DFT results

HSE06 on r²SCAN geometries predicts that an O atom (bonded to 1 Ga and 2 Zn at 1.83 to 1.98 Å) (the higher in coupling of 2 such) in a-Ga-Zn-O (cation ratio Ga:Zn = 1:5) (defect-free, quenched sample 2) (remark: such values missed their lab check; a learned potential made the glass) has a ¹⁷O quadrupolar coupling constant C_Q of 4.18 MHz. LAK on r²SCAN geometries predicts that a Ga atom (bonded to 4 O; 3.93 Å from the defect) at interstitial H (charge +1; as a hydroxyl; nearest metals In at 2.5 Å, Zn at 2.5 Å, Zn at 2.5 Å, Ga at 2.9 Å and In at 3.2 Å) in amorphous In-Ga-Zn oxide (In:Ga:Zn = 1:1:2) (remark: such values missed their lab check; a learned potential made the glass) has a ⁷¹Ga C_Q of 12.8 MHz. DD-PBE0 gives F on O's site in amorphous In-Ga-Zn oxide (In:Ga:Zn = 3:1:2) (mean over sites, Fermi level at the conduction band minimum, against ½F2 and ½O2) (remark: a learned potential made the glass; not checked against measurements; some sites trap no further electrons; some of its traps are shallow in r2SCAN, and may ionise in a larger cell) an E_f (q = -1) of 0.33 eV. PBEsol on HSE06 geometries predicts that a silicon vacancy defect complexed with a nitrogen atom occupying a carbon lattice site (VSi–NC) in 4H-SiC (P6_3mc, #186) (4H polytype, charge 0, spin 3/2, on the hexagonal site of C and the quasi-cubic site of Si, about Cs symmetry, nucleus: Si with 4 C at 1.84 to 1.89 Å, 1.84 Å from the atom with the most spin, mean of 3 alike) (remark: a state with opposed spins is lower; not HSE06's ground state; the isotropic part lacks core polarization) has a ²⁹Si isotropic hf coupling (Axx + Ayy + Azz)/3 of 8.23 MHz and an anisotropic part b of the silicon-29 hyperfine interaction (where A∥ = a + 2b) of 0.05 MHz. ωB97X-D3(BJ) predicts that gaseous ZnO⁺ (doublet, cation of: zinc monoxide) has a ZPVE of 0.041 eV and a harmonic vibrational frequency of 655 1/cm. B3LYP-D4/C-PCM gives the first transition state in the aqueous oxidation of the Ge-Si bond of GeH(SiH3)F-SiH3 (a cluster model of SiGe) by H2O2 (3 further explicit waters, etchant at 1 mol/L, multistep oxidation; at this point: Si-O forms and 2 H transfers) a Ge-Si bond distance (bond to the leaving group) of 2.613 Å and an imaginary frequency magnitude of 499 1/cm. dielectric-dependent range-separated hybrid r²SCAN predicts that freestanding 2H-WS2 (monolayer, 4% biaxial tensile strain) with one adsorbed S atom has an equilibrium charge state at midgap of 0.00 e and a q of the only stable charge state of 0.00 e. transition-state theory on rev-vdW-DF2//r²SCAN+rVV10 gives the reaction Mo(cht)(CO)3 → Mo(cht)(CO)2* + CO (Mo(cht)(CO)3 = tricarbonyl(cycloheptatriene)molybdenum) at a full inhibitor layer of acetic acid (bound by AcOH + OH* → C2H3O2* + H2O; 3.4 per nm²) on a-SiO2 slab with 4.1 surface OH per nm² (1.45 nm² cell, gas at 10 Pa) (remark: not checked against measurements; a spectator ligand has slipped on or left its metal; a structure isn't fully relaxed; from a constrained structure, not a true saddle; one patch of a glass that a learned potential made; the slab has a lower form; with estimated vibrations) a log10[k(250 °C)/s⁻¹] for the adsorbed precursor state reacting of -9.7. harmonic transition-state theory on r²SCAN+rVV10//rev-vdW-DF2 predicts that the reaction Ru(PhEt)(chd)* → Ru(cyclo[CH2CHCHCHCHCH])(PhEt)* + H* on Ru(0001) precovered with 5.0 H per nm² (1.59 nm² cell, PhEt: ethylbenzene, chd: 1,3-cyclohexadiene) (remark: the same calculation in rev-vdW-DF2 missed its lab check on clean surfaces' barriers; the search may have missed a lower arrangement of the layer; may be too fast, as any rise to the separated fragments isn't counted) has a log10(kf/s⁻¹) at 200 °C of 0.2, a log10(kf/s⁻¹) at 300 °C of 2.4 and a log10(kf/s⁻¹) at 400 °C of 4.0. ωB97X-D3(BJ) predicts that gaseous MoF2(OH)⁻ (triplet, anion of: difluoro(hydroxo)molybdenum) (remark: a ground state's spin is unsure) has a ZPVE of 0.444 eV, a harmonic frequency of the softest vibrational mode of 146 1/cm and a maximum harmonic vibrational wavenumber of 3710 1/cm. r²SCAN+rVV10 predicts that the 180° DW on (21-30) in wurtzite-type BeO (an IDB* with a kink every 2½ cells, whose step moves those kinks, at +2% biaxial strain across the polar axis) has a mean Be bond length inside a domain of 1.661 Å, a mean bond distance around Be atoms at the domain wall of 1.655 Å and an avg. Be bond length, DW migration TS of 1.652 Å. LAK on r²SCAN geometries gives an O atom (bonded to 1 In and 2 Zn; 3.29 Å from the defect) at an O vacancy (charge +2; the missing O was bonded to 2 Ga and 1 Zn; nearest metals Zn at 2.1 Å, Ga at 2.7 Å, Ga at 2.9 Å, Ga at 3.3 Å and Ga at 3.3 Å) in amorphous In-Ga-Zn oxide (In:Ga:Zn = 1:2:1) (remark: such values missed their lab check; a learned potential made the glass; includes a lasting rearrangement of the glass) a ¹⁷O quadrupolar coupling constant C_Q of 4.51 MHz. PBE0-D3(BJ) predicts that the gas-phase reaction Si(NEtMe)(OMe)3 → Si(NEtMe)(OMe)2 + OMe (remark: not checked against measurements) has an enthalpy of bond dissociation at 298 K of 480.4 kJ/mol and an entropy change of the reaction at 298 K and 1 bar of 182 J/(mol K). r²SCAN+rVV10//rev-vdW-DF2 gives the reaction Al(acac)(CH3)* → Al(CH3)* + acac* on Al-terminated RuAl(100) (acac: acetylacetonate) (remark: this method puts whole depositions too far uphill) a reaction energy with each species adsorbed separately of 2.43 eV. rev-vdW-DF2 gives Pt_Si in MoSi2(112) (tetragonal phase, Si termination, depth 4.4 Å) a height of Pt relative to the top atomic plane of the clean surface of -4.21 Å, a displacement Δr of Pt from its nominal lattice site of 0.19 Å, a distance from the platinum atom to its nearest silicon neighbor of 2.51 Å, a distance from the platinum atom to its nearest molybdenum neighbor of 2.67 Å, a Bader charge of the platinum atom of -1.15 e and a Δr_max (host atoms) of 0.22 Å. optB88-vdW on rev-vdW-DF2 geometries predicts that an ordered monolayer of the thiol C6H5F9S (R-SH → RS* + ½ H2, R = 1H,1H,2H,2H-perfluorohexyl) on bare Ag(111) (2.32 molecules per nm², 1 per cell) (remark: this kind of calculation missed its lab check; without the metal adatoms that real thiolates bind; such changes were mostly too negative; noisy by about 0.05 eV) has a work function shift relative to the uncoated surface of 0.26 eV. rev-vdW-DF2 gives the MoSSe/WSe2 heterobilayer with AbA BcB stacking (top layer S-Mo-Se from the bottom up) (sites lettered from the bottom, anions in capitals, strained to a common lattice) (remark: not checked against measurements) an electrostatic potential jump from the vacuum below to the vacuum above of 523.0 mV, a rigid-layer shear mode frequency of 19.2 1/cm and a layer-breathing phonon frequency with the layers treated as rigid of 30.3 1/cm. DD-r²SCAN gives a hydrogen interstitial defect (H_{i}) in monoclinic ZrO2 (P2_1/c, #14) (net spin 1 μB at charge 0 and 0 μB at charge -1, in a metastable form at charge 0) (remark: one charge is never the lowest (negative U); such values missed their lab check) an emission linewidth at 0 K for electron capture by the 0 charge state of 0.64 eV. LAK ΔSCF on r²SCAN geometries predicts that an In atom (neighbours O at 2.10, 2.11, 2.11 and 2.22 Å; H at 1.97 Å; nearest metal In at 3.24 Å; 1.97 Å from the defect) at an O vacancy holding one H (charge -1; as H on metal; the missing O was bonded to 3 In; nearest metals In at 2.1 Å, In at 2.2 Å, In at 2.4 Å, Ga at 2.9 Å and In at 3.5 Å) in a-In–Ga–Zn–O with cation ratio In:Ga:Zn = 10:1:1 (remark: not checked against measurements; a learned potential made the glass; it may ionize in a larger cell; metals trap two of the electrons, and in HSE06 such forms are almost never as stable as charge +1; includes a lasting rearrangement of the glass; without the cell's charged background, about 0.2 eV higher per unit of positive charge) has an In 3d BE shift vs. mean In BE of the defect-free film of 0.06 eV. ωB97M-V/SMD//B3LYP-D4 gives the third transition state in the aqueous cleavage of the Si-O bond of SiF2-O in the ring SiF2O(SiH2O)3 (a cluster model of SiO2) by water (helped by H3PO4) (3 further explicit waters, etchant at 1 mol/L, associative path; at this point: Si-O breaks and 2 H transfers) a Wiberg bond order between the central Si and the leaving O of 0.43, a net atomic charge of the silicon centre from intrinsic atomic orbitals of 1.96 e and an IAO charge on the leaving O of -0.92 e. LAK + Boltzmann transport with a constant mean free path gives Hf2Ga3 (Fdd2, #43) (r2SCAN structure, axes c < a < b) (remark: the same calculation in r2SCAN missed its lab check) an ordinary low-field Hall coefficient RH for B ∥ a at 295 K (negative for electrons) of 2.97 ×10⁻¹⁰ m³/C, an ordinary Hall coefficient for B ∥ b and ωcτ ≪ 1 at 295 K (RH < 0 for electrons) of 0.932 ×10⁻¹⁰ m³/C, an initial slope dρ_H/dB of the ordinary Hall resistivity at 295 K for B ∥ c (negative if electron-like) of 8.44 ×10⁻¹⁰ m³/C and a direction-averaged ordinary low-field Hall coefficient RH at 295 K (negative for electrons) of 4.11 ×10⁻¹⁰ m³/C. harmonic transition-state theory on RPBE//rev-vdW-DF2 predicts that AlH3(N(CH3)3)* decomposition to AlH3* and N(CH3)3* over Ir(111) (remark: a bond is so stretched that an adsorbate may be little more than its pieces; it probably has a faster way to split; only an estimate, as no saddle converged) has a base-10 logarithm of the per-site reverse rate constant in s⁻¹ at 300 °C and unit coverages of 7.1. r2SCAN gives the 180° DW on (10-10) in wurtzite-type GaP (the zigzag inversion boundary IDB*, at +3% biaxial strain across the polar axis) (remark: not checked against measurements) a σDW of 196.4 mJ/m², an areal energy barrier for rigid domain-wall motion by one step of 463.8 mJ/m² and a ΔP across the domain wall of 178.7 μC/cm2. r²SCAN+rVV10//rev-vdW-DF2 predicts that H2 adsorbed on Rh(111) precovered with 1.3 (Cp) per nm² (1.57 nm² cell) (remark: the same calculation in rev-vdW-DF2 missed its lab check on clean surfaces; it may split as it lands; the slab's lower magnetic state isn't used; the clean surface's cell may differ in width) has an adsorption energy penalty vs. the clean surface (positive = weaker binding) of 0.07 eV. rev-vdW-DF2 predicts that an antiparallel HfS2/H-MoTe2 heterobilayer with AbA BaC stacking (HfS2 on top) (sites lettered from the bottom, anions in capitals, strained to a common lattice) (remark: not checked against measurements; rough, as the gap is nearly or fully closed; sensitive to the choice of valence shells) has a vdW gap d_vdW (atomic plane to atomic plane) of 3.255 Å. optB88-vdW//rev-vdW-DF2 predicts that the reaction Co(Me-amd)2(g) + Si2H6(g) → CoSi2(s) + 2 CH3NC(CH3)NCH2(g) + 4 H2(g) (Me-amd: N,N'-dimethylacetamidinate) (remark: this method missed its lab check, putting depositions too far uphill) has a reaction energy from total electronic energies of 0.09 eV, a reaction Gibbs energy at 200 °C with all gaseous species at partial pressures of 1 bar of -2.45 eV, a reaction Gibbs energy at 300 °C with all gaseous species at partial pressures of 1 bar of -2.88 eV and a reaction Gibbs energy at 400 °C with all gaseous species at partial pressures of 1 bar of -3.33 eV. r²SCAN+rVV10//rev-vdW-DF2 predicts that RhH(PF3)4 adsorbed on Si-terminated MnP-type RhSi(011) (axes b < a < c) precovered with 5.1 I per nm² (1.58 nm² cell) (remark: the same calculation in rev-vdW-DF2 missed its lab check on clean surfaces; the search may have missed a lower arrangement of the layer) has an adsorption energy (negative values indicate binding) of -0.53 eV and an adsorption energy penalty vs. the clean surface (positive = weaker binding) of 0.26 eV. DD-r²SCAN predicts that a vacancy of O in Si2N2O (Cmc21) (net spin 1 μB at charge +1 and 0 μB at charge 0) (remark: one charge is never the lowest (negative U)) has a mass-weighted structural difference ΔQ = (Σ mi ΔR_i²)^½ between charge states +1 and 0 of 3.05 amu^½ Å and a peak atomic displacement for the +1/0 charge-state pair of 0.35 Å. r²SCAN+rVV10//rev-vdW-DF2 predicts that the reaction Mo(N(CH3)2)3(NH3)* → Mo(N(CH3)2)3* + NH3* on Mo/N-terminated β-Mo2N(001) (remark: the same calculation in rev-vdW-DF2 missed its lab check) has an activation energy from the adsorbed reactant of 0.79 eV. r²SCAN+rVV10 predicts that germanium-doped Hf0.5Zr0.5O2 in the polar Pca2_1 phase, Ge on 6.25% of cation sites ((001) film at -2% biaxial strain, one quasi-random Hf15Zr15Ge2O64 cell) has a mean Z* of Ge of 4.44 e, a mean Z* of Hf of 5.24 e, a mean Z* of Zr of 5.32 e and a mean Z* of O of -2.61 e. r²SCAN+rVV10 predicts that trimethyl(pyrrolidino)silane adsorbed on Co(0001), with a full layer of H in fcc hollows (coverage 1.19 per nm², intact) has a shortest nonbonded distance from H of the adsorbed species to Co of the substrate surface of 2.90 Å, a largest Si-N bond length change, adsorbed minus free molecule of 0.016 Å and a largest C-N bond length change, adsorbed minus free molecule of 0.011 Å. LAK + Boltzmann transport with a constant relaxation time predicts that LaRh3Si2 (P6/mmm, #191) (r2SCAN structure) (remark: the same calculation in r2SCAN missed its lab check on Hall coefficients for a constant mean free path; so anisotropic that a polycrystal's value can lie far from the mean) has an ordinary low-field Hall coefficient RH for B ∥ a at 295 K (negative for electrons) of 0.282 ×10⁻¹⁰ m³/C, an initial slope dρ_H/dB of the ordinary Hall resistivity at 295 K for B ∥ c (negative if electron-like) of -9.19 ×10⁻¹⁰ m³/C and a direction-averaged ordinary low-field Hall coefficient RH at 295 K (negative for electrons) of -2.88 ×10⁻¹⁰ m³/C.